- MoVRbCl6 (P3m1, trigonal): DFT (PBE) density 2.70 g/cm³, energy above competing phases 63 meV/atom, cohesive energy 3.66 eV/atom
- Cr3CP (Cmcm): DFT (r2SCAN) density 5.79 g/cm³, energy above competing phases 10 meV/atom, cohesive energy 4.53 eV/atom, states at Fermi level 0.24 per eV per atom
- Ni2Ta2BP (Pmc2_1, orthorhombic): DFT (PBE) density 11.96 g/cm³, energy above competing phases 27 meV/atom, cohesive energy 6.60 eV/atom, states at Fermi level 0.59 per eV per atom
- Tl3Ge2F11 (Immm, orthorhombic): DFT (r2SCAN) density 5.16 g/cm³, energy above competing phases 19 meV/atom, cohesive energy 3.94 eV/atom
- hafnium germanate (I4_1/amd, tetragonal): DFT (PBE) density 7.29 g/cm³, energy above competing phases -7 meV/atom, cohesive energy 6.31 eV/atom
- PtZrGe (F-43m, cubic): DFT (PBE) density 9.98 g/cm³, energy above competing phases -158 meV/atom, cohesive energy 6.16 eV/atom
- K2Si3S7 (P1, triclinic): DFT (r2SCAN) density 2.05 g/cm³, cohesive energy 4.05 eV/atom
- PdNa6I8 (C2/m, monoclinic): r2SCAN+rVV10 density 4.12 g/cm³, energy above competing phases 67 meV/atom, cohesive energy 2.69 eV/atom
- Al3O6B (P-3, trigonal): r2SCAN+rVV10 density 3.57 g/cm³, cohesive energy 6.56 eV/atom
- RuIr3 (Pm-3m): DFT (PBE) density 19.68 g/cm³, energy above competing phases -18 meV/atom, cohesive energy 7.23 eV/atom, states at Fermi level 0.90 per eV per atom
- RuCuO3 (Im-3, cubic): DFT (r2SCAN) density 7.05 g/cm³, energy above competing phases 91 meV/atom, cohesive energy 4.67 eV/atom, states at Fermi level 0.25 per eV per atom
- ThNiP2 (P4/nmm): DFT (r2SCAN) density 8.26 g/cm³, cohesive energy 5.44 eV/atom, states at Fermi level 0.787 per eV per atom